Computed values

Q: What does HSE06 give for C on O's site next to Sn on Hf's site in monoclinic HfO2 (P21/c) (charge +1, spin 1/2, on the O site with 3 Hf at a mean 2.08 Å, about C1 symmetry, nucleus: O with 1 C at 1.41 Å and 2 Hf at 2.13 to 2.22 Å, 1.41 Å from the atom with the most spin) (remark: this charge is never the stable one)?
A: The isotropic part of the ¹⁷O hyperfine tensor is -6.80 MHz, the A<sub>dip</sub>(¹⁷O) (A∥ = A<sub>iso</sub> + 2A_dip) is -13.1 MHz, the atomic spin population (Voronoi partitioning) is 0.081 electrons, the net s-electron spin within the atom's projector augmented-wave sphere is 0.001 electrons and the p contribution to the site's PAW-sphere spin magnetisation is 0.049 electrons.

Q: What does DD-PBE0 on HSE06 geometries give for F on O's site next to Ga on Al's site in theta-Al2O3 (C2/m) (charge 0, spin 1/2, on the Al site with 4 O at a mean 1.77 Å and the O site with 3 Al at a mean 1.83 Å, about Cs symmetry, nucleus: O with 3 Al at 1.77 to 1.88 Å, 3.46 Å from the atom with the most spin, mean of 2 alike) (remark: this charge is never the stable one)?
A: The isotropic part of the ¹⁷O hyperfine tensor is -9.86 MHz, the A<sub>dip</sub>(¹⁷O) (A∥ = A<sub>iso</sub> + 2A_dip) is -0.91 MHz, the e²qQ/h for ¹⁷O is 3.35 MHz and the atomic spin population (Voronoi partitioning) is 0.009 electrons.

Task: estimate the HSE06 result for substitutional Sb on the Hf site in hafnon (HfO<sub>4</sub>Si) (charge -2, spin 1/2, about D2d symmetry, nucleus: O with 1 Si at 1.61 Å, 1 Hf at 2.13 Å and 1 Sb at 2.25 Å, 2.25 Å from the atom with the most spin, mean of 4 alike) (remark: this charge is never the stable one).
Answer: isotropic part of the ¹⁷O hyperfine tensor -6.08 MHz, A<sub>dip</sub>(¹⁷O) (A∥ = A<sub>iso</sub> + 2A_dip) -1.01 MHz, e²qQ/h for ¹⁷O -3.02 MHz, EFG asymmetry parameter η 0.80, atomic spin population (Voronoi partitioning) 0.019 electrons and net s-electron spin within the atom's projector augmented-wave sphere 0.001 electrons

Q: What does PBEsol on HSE06 geometries give for substitutional Ag on the Ti site in rutile (O<sub>2</sub>Ti) (charge -2, spin 1/2, about C2h symmetry, nucleus: O with 2 Ti at 1.85 Å and 1 Ag at 2.12 Å, 2.12 Å from the atom with the most spin, mean of 2 alike)?
A: The isotropic part of the ¹⁷O hyperfine tensor is -27.4 MHz, the A<sub>dip</sub>(¹⁷O) (A∥ = A<sub>iso</sub> + 2A_dip) is -5.85 MHz, the e²qQ/h for ¹⁷O is -2.77 MHz and the atomic spin population (Voronoi partitioning) is 0.039 electrons.